{"formula": "CuLa6Ni2", "sg": "Immm", "xc": "DFT-r2SCAN", "Drude plasma frequency [eV]": 1.96, "rms Fermi velocity ⟨v_F²⟩^(1/2) [×10⁵ m/s]": 2.07, "product of resistivity and mean free path [×10⁻¹⁶ Ω m²]": 29.5, "minimum plasma frequency [eV]": 1.85, "maximum plasma frequency [eV]": 2.15, "product of bulk resistivity and mean free path (ρ_0λ) along the optimal axis [×10⁻¹⁶ Ω m²]": 24.7}
{"formula": "Rb2LaYS4", "sg": "P2/m", "xc": "r²SCAN+rVV10", "effective hole mass along a direction 4° from the a axis [m_e]": 0.74, "hole mass along the b-axis [m_e]": 1.0, "m_h at 4° to the (001) plane normal [m_e]": 4.2}
{"formula": "Au4BiLa2Zn", "sg": "P-3m1", "xc": "DFT-r2SCAN", "Drude plasma frequency [eV]": 3.36, "rms Fermi velocity ⟨v_F²⟩^(1/2) [×10⁵ m/s]": 5.45, "product of resistivity and mean free path [×10⁻¹⁶ Ω m²]": 26.3, "minimum plasma frequency [eV]": 2.33, "maximum plasma frequency [eV]": 3.77, "product of bulk resistivity and mean free path (ρ_0λ) along the optimal axis [×10⁻¹⁶ Ω m²]": 21.1}
{"formula": "Al4AuPt2", "sg": "C2/m", "xc": "DFT-r2SCAN", "formation energy [eV per atom]": -0.78}
{"formula": "Co2Ge3", "sg": "C2/c", "xc": "DFT-r2SCAN", "cobalt electric field gradient (V_zz) [×10²¹ V/m²]": -2.87, "electric field gradient asymmetry η at the cobalt nucleus": 0.89, "Co quadrupolar coupling magnitude [MHz]": 29.1, "maximum cobalt nuclear quadrupole resonance (NQR) frequency [MHz]": 5.71}
{"formula": "LiBiHfS4", "sg": "Imma", "xc": "r²SCAN shifted to the HSE06 gap", "refractive index at 589 nm for light polarized along a": 3.10, "n_b(589 nm)": 2.95, "refractive index n_c at 589 nm": 3.07}
{"formula": "MnPtAuZn", "sg": "I-4m2", "xc": "DFT-r2SCAN", "Fermi-level DOS projected onto Mn 3d orbitals (per eV per Mn atom)": 0.20, "Fermi-level DOS projected onto Pt 5d orbitals (per eV per Pt atom)": 0.15, "Fermi-level DOS projected onto Au 5d orbitals (per eV per Au atom)": 0.056, "Fermi-level DOS projected onto Zn 3d orbitals (per eV per Zn atom)": 0.004}
{"formula": "CaCl6KTi", "sg": "C2/c", "xc": "r²SCAN+U+rVV10", "electron effective mass perpendicular to the bc plane [m_e]": 14, "b-axis electron effective mass [m_e]": 32}